First-principles data

crystal & symmetry & system & functional & remark & result \\
\hline
YCu₂Ge₂ (yttrium copper germanide) & I4/mmm, no. 139 & r²SCAN geometry & LAK & - & ballistic conductance per unit area across the (001) plane 0.394 ×10¹⁵ S/m²; ballistic conductance per unit area across the (100) plane 0.411 ×10¹⁵ S/m²; ballistic conductance per unit area across the (110) plane 0.394 ×10¹⁵ S/m²; ballistic conductance per unit area across the (101) plane 0.412 ×10¹⁵ S/m²; ballistic conductance per unit area across the (111) plane 0.398 ×10¹⁵ S/m² \\
β′-AuZn & - & r²SCAN geometry & HSE06 hybrid DFT & the lattice has imaginary phonons at 295 K in one or more functionals & ballistic conductance per unit area across the (001) plane 0.903 ×10¹⁵ S/m²; ballistic conductance per unit area across the (110) plane 0.888 ×10¹⁵ S/m²; ballistic conductance per unit area across the (111) plane 0.928 ×10¹⁵ S/m² \\